First-principles data

compound & system & method & remark & result \\
\hline
unsupported (011) nanosheet comprising 10 cationic layers of orthorhombic Pca21-Hf0.5Zr0.5O2 & polar c axis, layer-by-layer Hf/Zr ordering, no adsorbates & PBEsol on r2SCAN+rVV10 geometries & not checked against measurements; includes the effect of the field from its faces' net charge; it may have no barrier to the lower form; only metastable & surface excess energy per unit area relative to the parent crystal, averaged over both sides 1.842 J m⁻²; energy measured from that of the bulk P21/c monoclinic structure 486.1 meV per cation \\
unsupported 8-cation-layer ZrO2 (110) slab cleaved from the cubic Fm-3m phase & 3 H2O(ads) per side per cell, cell area 36 Å² & r2SCAN on r2SCAN+rVV10 geometries & not checked against measurements; the film left that phase as it relaxed, and what it became depends on the search & surface excess energy per unit area relative to the parent crystal and gaseous H2O at 0 K, averaged over both sides -0.565 J m⁻²; total energy referenced to the bulk monoclinic (P21/c) crystal and isolated H2O molecules at T = 0 K 6.7 meV per cation \\
a free-standing (101) film of 8 cation layers cut from polar orthorhombic (Pca21) HfO2 & polar axis c, 1×2 cell, with 3 × (F⁻ added on the positive face and O replaced by F on the negative face) per 73 Å² cell & PBEsol on r2SCAN+rVV10 geometries & not checked against measurements; includes the effect of the field from its faces' net charge & excess energy normalised to surface area, averaged over both sides, taking the crystal and free HF and H2O at 0 K as zero 0.862 J m⁻²; relative energy (references: monoclinic P21/c bulk, free HF and free H2O, 0 K) 304.9 meV per cation; per-pair energy of placing charges on the bare film's surfaces by reaction with HF and elimination of H2O (negative means energetically favourable) -3.354 eV \\